According to r2SCAN+rVV10, the band of the bend of SiH bonded to three C (8 modes per cell) at the reacting site after the step Si-H* + HfCl4 → Si-HfCl3* + HCl on H-terminated 4H-SiC(0001) (one H per surface Si atom) (1.0 nm² supercell) (remark: the product may have lower forms; less sure, as it couples to atoms that were held) has a harmonic vibrational frequency of the band's lowest mode of 764 cm⁻¹, a highest harmonic frequency in the band of 822 cm⁻¹, a harmonic wavenumber for polarization perpendicular to the surface of 802 cm⁻¹ and a harmonic vibrational wavenumber for polarisation in the surface plane of 787 cm⁻¹.

According to RPBE//rev-vdW-DF2, the reaction Ir(MeCp)(cod)* + H* → Ir(cod)* + MeCpH* on Ir(211) (MeCpH: 1-methylcyclopentadiene, cod: 1,5-cyclooctadiene) (remark: this method puts whole depositions too far uphill) has a ΔE_rxn (species adsorbed separately) of -1.88 eV.

According to RPBE//rev-vdW-DF2, the reaction Ti(HN(CH3)2)(NH)* → Ti(NH)* + HN(CH3)2* on N/Ti-terminated TiN(100) has an Ea from the adsorbed reactant of 1.02 eV.

At the ωB97M-V/SMD//B3LYP-D4 with 12 explicit outer waters level, [Si(C2H5O2)(OH)3] in aqueous solution (tetrahedral, singlet, ligand bound by 1 alcohol O, protonated at alcohol O; ligand, in any protonation state: ethylene glycol) shows a total charge on the outer waters from IAO population analysis of 0.07 e.

According to PBEsol on rescaled r2SCAN geometries, F trapped at a vacancy of Al in CoAl (Pm-3m) (F next to 4 Al and 1 Co, one Co atom moved from its own site to a site of Al) (remark: not checked against measurements; run without spin, though r2SCAN would give the crystal moments; run without spin, though it lies lower with spin) has an Eb of interstitial F to the vacancy (no ZPE, Eb > 0 for attraction) of 2.73 eV and an energy released when the vacancy captures an interstitial F atom (positive if exothermic, with r²SCAN zero-point correction) of 2.77 eV.

At the r2SCAN with half a core hole level, an O atom (neighbours Zn at 2.00 Å (which has 4 O), Zn at 2.00 Å (4 O), Zn at 2.06 Å (4 O), Zn at 2.15 Å (4 O), Zn at 2.31 Å (4 O)) in reduced-density amorphous InGaZnO4 (ρ = 5.53 g cm⁻³) (quenched structure 4, no defects, broadening of 1 eV, energy axis shifted so the ZnO peak matches experiment) (remark: such values missed their lab check; a learned potential made the glass) shows an O K-edge absorption onset at a cross section of 0.25 Mb of 532.24 eV, a spectral centroid Ec of the oxygen K-edge absorption in the range 528 to 548 eV of 538.58 eV, an energy of the 1st of 3 peaks in the oxygen K-edge X-ray absorption spectrum of 534.4 eV, an O K-edge absorption peak energy (2nd of 3 peaks) of 536.5 eV and an O K-edge absorption peak energy (3rd of 3 peaks) of 538.6 eV.

At the harmonic transition-state theory on rev-vdW-DF2 level, HI_ads → H_ads + I_ads on the (110) surface of tungsten (remark: this method missed its lab check on barriers; the saddle is mainly another motion than the bond's breaking) shows a log10 of the forward rate constant in s⁻¹ at 200 °C of 12.6, a log10 of the forward rate constant in s⁻¹ at 300 °C of 12.6, a log10 of the forward rate constant in s⁻¹ at 400 °C of 12.6, a base-10 logarithm of the per-site reverse rate constant in s⁻¹ at 300 °C and unit coverages of -7.7 and a log10 of the reaction probability per gas-surface collision at 300 °C of 0.0.

According to PBE0-D3(BJ)//ωB97X-D3(BJ), the gas-phase dissociative ionization e⁻ + InEtCl2 → InCl2⁺ + C2H5 + 2 e⁻ (remark: not checked against measurements) has a 0 K thermochemical threshold energy of 10.51 eV.

According to r2SCAN+rVV10//rev-vdW-DF2, the reaction 3 Ir(acac)3(g) + 7/2 H2(g) + 5 SiH4(g) → Ir3Si5(s) + 9 CH3CHCH2(g) + 9 CH2CO(g) + 9 H2O(g) (acac: acetylacetonate) (remark: this method missed its lab check, putting depositions too far uphill) has an E_elec(products) − E_elec(reactants) of 3.00 eV, a reaction free energy ΔG(T = 200 °C, pi = 1 bar for each gas) of -10.24 eV, a reaction free energy ΔG(T = 300 °C, pi = 1 bar for each gas) of -13.07 eV and a reaction free energy ΔG(T = 400 °C, pi = 1 bar for each gas) of -15.85 eV.

At the transition-state theory on optB88-vdW//r2SCAN+rVV10 level, the reaction Si(nBu)(OH)3 → Si(nBu)(OH)2* + OH* (Si(nBu)(OH)3 = butyltrihydroxysilane) on bare Mo(110) slab (10 Pa gas pressure, 1.12 nm² cell) (remark: r2SCAN+rVV10 missed its lab check on sticking probabilities; the product can fall back, so it assumes a further step that takes 1 s) shows a log10 of the site-normalised net rate (s⁻¹) at 150 °C, parallel reactions not considered of 4.3, a log10 of the site-normalised net rate (s⁻¹) at 250 °C, parallel reactions not considered of 4.3, a log10 of the site-normalised net rate (s⁻¹) at 350 °C, parallel reactions not considered of 2.8 and a log10 of the site-normalised net rate (s⁻¹) at 450 °C, parallel reactions not considered of 0.3.

At the ωB97M-V/C-PCM//B3LYP-D4 level, the aqueous cleavage of the Si-Si bond of Si(OH)2-Si on an edge of a ten-atom cage cut from silicon and capped with H, as on a (100) face (a cluster model of silicon) by OH⁻ (3 further explicit waters, etchant at 1 mol/L, associative path) (remark: this method missed its lab check; in ωB97M-V/SMD it lies below a neighboring minimum, so is no barrier from that side) shows a ΔG‡ of TS2 (Si–Si scission, 25 °C) measured from the separated reactants of -6.5 kJ/mol.

At the detailed balance with unit sticking on rev-vdW-DF2 level, CH3NCH2 adsorbed on Si-terminated tetragonal WSi2(112) (remark: this method missed its lab check on binding energies; the surface itself rearranges) shows a log10 of the rate constant for desorption in s⁻¹ at 200 °C of 0.4, a log10 of the rate constant for desorption in s⁻¹ at 300 °C of 3.4 and a log10 of the rate constant for desorption in s⁻¹ at 400 °C of 5.5.

According to r2SCAN+rVV10, the reaction [C4H9S]* + MoCl5 → Cl* + [C4H9S]MoCl4 at a full inhibitor layer of butanethiol (bound by BuSH + OH* → C4H9S* + H2O; 2.7 per nm²) on amorphous TiO2 surface with an OH density of 4.1 nm⁻² (1.46 nm² surface unit cell) (remark: not checked against measurements; from a constrained structure, not a true saddle; one patch of a glass that a learned potential made; the products lie above the transition state) has a transition-state energy relative to the separated reactants of -1.48 eV.

According to PBEsol on rescaled r2SCAN geometries, S bound to the Ni vacancy in nickel monoaluminide (No. 221) (S adjacent to 8 Al and 6 Ni, including the cost of creating the Ni vacancy, relative to gas-phase S2 and pure nickel) (remark: not checked against measurements) has a solution energy without ZPE correction of 1.46 eV and an E_sol incl. r2SCAN ZPE of 1.46 eV.

At the r2SCAN+rVV10//rev-vdW-DF2 level, Al(N(CH3)2)I* → AlI* + N(CH3)2* on the Al/Sc-terminated Al3Sc(111) surface (remark: this method puts whole depositions too far uphill) shows a ΔE_rxn (species adsorbed separately) of 0.30 eV.

According to r2SCAN+rVV10//rev-vdW-DF2, ZrCl4 adsorbed on Si-terminated ZrSi2(021) (axes c < a < b) (remark: the same calculation in rev-vdW-DF2 missed its lab check on binding energies) has a harmonic free energy of adsorption at 10 Pa and 200 °C of -0.26 eV, a harmonic free energy of adsorption at 10 Pa and 300 °C of 0.01 eV and a harmonic free energy of adsorption at 10 Pa and 400 °C of 0.28 eV.

At the PBEsol on r2SCAN geometries level, V on Ta's site in amorphous Ru50Ta50 (mean over sites) (remark: not checked against measurements; a learned potential made the glass; only 2 sites gave a value; sites were chosen for an easy hop of the host's atom) shows a barrier to jump into a neighbouring Ta vacancy of 0.67 eV.

At the B2GP-PLYP-D3(BJ)//ωB97X-D3(BJ) level, the gas-phase dissociation ICN → CI + N (parent molecule: cyanogen iodide) (remark: not checked against measurements) shows a BDE at 0 K of 8.31 eV.

At the r2SCAN with spin–orbit coupling + Boltzmann transport with a constant mean free path level, Ir5TiMg2B2 (No. 127) (relaxed using the r2SCAN functional) (remark: the same calculation in r2SCAN missed its lab check; the mean Hall coefficient's sign depends on the scattering that is assumed; so anisotropic that a polycrystal's value can lie far from the mean) shows an ordinary low-field Hall coefficient RH for B ∥ a at 295 K (negative for electrons) of 7.54 ×10⁻¹⁰ m³/C, an ordinary Hall coefficient R0 in the low-field limit (T = 295 K, H ∥ c, negative for electrons) of -8.63 ×10⁻¹⁰ m³/C and a direction-averaged ordinary low-field Hall coefficient RH at 295 K (negative for electrons) of 2.15 ×10⁻¹⁰ m³/C.

At the harmonic transition-state theory on RPBE//rev-vdW-DF2 level, CHNH2* dissociation to NH2* and CH* on the mixed Ni/Si termination of NiSi(010) (b < a < c setting) shows a log10 of the forward rate constant in s⁻¹ at 200 °C of 4.1, a log10 of the forward rate constant in s⁻¹ at 300 °C of 5.8, a log10 of the forward rate constant in s⁻¹ at 400 °C of 7.0 and a base-10 logarithm of the per-site reverse rate constant in s⁻¹ at 300 °C and unit coverages of 0.4.

At the HISS level, antisite N on the Al sublattice in aluminum nitride (μ_tot(q = 0) = 0 μB, μ_tot(q = -1) = 1 μB, q = 0 in a metastable atomic configuration) (remark: this method missed its lab check) shows a charge-state transition level (1−/0) referenced to the VBM of 2.76 eV and a charge-state transition level (1−/0) under the CBM of 3.86 eV.

According to rev-vdW-DF2//r2SCAN+rVV10, the reaction Ga* + 3 F* + H2O(g) → Ga vacancy + GaF2(OH)(g) + HF(g) at a top Ga atom (originally bonded to 3 F and 2 O) on F-terminated β-Ga2O3(010) (11.6 F/nm²) (surface unit cell of 1.37 nm²) (remark: r2SCAN+rVV10 missed its lab check on which materials etch; the surface is metastable, as it has a lower form) has an overall reaction energy per atom removed of 4.13 eV.

At the r2SCAN + Boltzmann transport (3- and 4-phonon and isotope scattering) level, zinc-blende GaAs (F-43m) (remark: only informally compared with measurements) shows a phononic thermal conductivity kph at 200 K of 69.5 W m-1 K-1, a phononic thermal conductivity kph at room temperature of 42.6 W m-1 K-1, a phononic thermal conductivity kph at 400 K of 30.3 W m-1 K-1 and a phononic thermal conductivity kph at 600 K of 18.8 W m-1 K-1. In experiments on it, the thermal conductivity is 46 W/(m K) (typical value).

According to RPBE//r2SCAN+rVV10, the reaction 1/2 Br2(g) → Br(surface) on initially bare Al(110), after adsorbing 8.9 Br per nm² (0.90 nm² cell) (remark: r2SCAN+rVV10 missed its lab check; a rebuilt layer, which a real surface needn't reach) has an average reaction energy from zero to this coverage of -1.59 eV and an average reaction energy from 6.7 per nm² to this coverage of -1.48 eV.

According to r2SCAN-D4//ωB97X-D3(BJ), the gas-phase dissociative electron attachment e⁻ + AlMe2(NSi2H6) → AlMe(NSi2H6)⁻ + CH3 (remark: not checked against measurements) has a 0 K thermochemical threshold energy of 2.00 eV.

According to RPBE, a Si dangling bond (backed by two C and one N) near the interface of nitrided SiO2 on 4H-SiC(11-20) (0.6 Å into the 4H-SiC from interface 1, total charge 0, reaction: Si-F + H2O → Si-OH + HF) (remark: one path at one site in one model; an end point may not be fully relaxed; not checked against measurements) has a reverse activation energy of 0.36 eV.

At the r2SCAN on HSE06 geometries level, Ru incorporated on the Hf sublattice in baddeleyite-type hafnium dioxide (charge -1, spin 1/2, about C1 symmetry, nucleus: Ru with 6 O at 1.99 to 2.23 Å, part of the defect and with the most spin) (remark: not checked against measurements; the sign means little, as η is near 1) shows a ¹⁰¹Ru quadrupole coupling constant CQ of 130 MHz.

At the ωB97X-D3(BJ) level, the reactant complex of the gas-phase protolysis RhF6 + N2H4 → Rh(NH2NH)F5 + HF (quartet) shows an entropy difference ΔS vs. free reactants (298 K, 1 bar) of -125.1 J/(mol K), a F–H bond length (additional bond between the reactants) of 1.57 angstrom, a Mayer bond order of the additional F–H bond between the two reactants of 0.14, a Σq_Hirshfeld (atoms of reactant 1) of -0.61 e and an excess of spin-up over spin-down electrons on the first reactant's atoms of 2.00.

According to GGA-PBEsol, rutile-structured TiO2 with Ti-site co-substitution of 1 Zn and 2 Ta per 8-f.u. supercell (Imm2 symmetry, lowest in energy of the configurations tested, relaxed at zero stress, axes as in ideal rutile (a ≤ b)) (remark: the same calculation in PBEsol on the r2SCAN+rVV10 structure missed its lab check) has an optical dielectric constant along the a axis of 6.59, a relative permittivity at optical frequencies for E ∥ b of 6.59 and a cc component of the high-frequency dielectric tensor ε∞ of 7.37.

At the HSE06 + transition-state theory with a kT/h prefactor level, a-La2O3/a-HfO2 interface with a nearby oxygen vacancy (0.5 Å into the amorphous La2O3 from interface 1, total charge +1, reaction: H in the O vacancy → the vacancy + H on a nearby anion) (remark: one path at one site in one model; not checked against measurements) shows a log10(k_forward [s⁻¹]), ZPE included, at 125 °C of -26.3, a log10(k_forward [s⁻¹]), ZPE included, at 400 °C of -10.0, a log10 kr (s⁻¹, ZPE-corrected, T = 125 °C) of 8.4 and a log10 kr (s⁻¹, ZPE-corrected, T = 400 °C) of 10.5.

According to DFT-LDA, a stack of α-In2Se3 (fourfold side down), α-In2Se3 (fourfold side up) and α-In2Se3 (fourfold side down) (bottom to top) in AbBcA CaBbC AbBcA stacking (stacking order: bottom → top, anions: uppercase) (remark: not checked against measurements) has an interlayer distance between the facing atomic planes of layers 1 and 2 from the bottom of 2.882 angstrom and an interlayer distance between the facing atomic planes of layers 2 and 3 from the bottom of 2.810 angstrom.

According to r2SCAN with semicore states, an O atom (bonded to 2 Ga and 1 Zn at 1.89 to 1.91 Å) in Ga-Zn-O in the amorphous phase (Ga:Zn at. ratio 5:1) (defect-free, melt-quenched sample 1) (remark: such values missed their lab check; a learned potential made the glass) has an electric quadrupole coupling constant C_Q of the O-17 nucleus of 4.21 MHz.